- MgMnO3 (R-3), start: r²SCAN: spin-polarised G₀W₀@r2SCAN (with PBEsol+U's spin-orbit coupling added) band gap by G0W0 from r2SCAN with spin-orbit coupling 3.73 eV, splitting of the conduction edge between the spins by G0W0 from r2SCAN with spin-orbit coupling 0.07 eV, margin from the conduction edge up to the lowest empty d level by G0W0 from r2SCAN with spin-orbit coupling 0.00 eV
- rhombohedral NiMn(BO3)2 (R-3), start: r²SCAN: spin-polarised G₀W₀@r2SCAN (with r2SCAN+U's spin-orbit coupling added) band gap by G0W0 from r2SCAN with spin-orbit coupling 2.91 eV, splitting of the conduction edge between the spins by G0W0 from r2SCAN with spin-orbit coupling 0.21 eV, margin from the conduction edge up to the lowest empty d level by G0W0 from r2SCAN with spin-orbit coupling 0.00 eV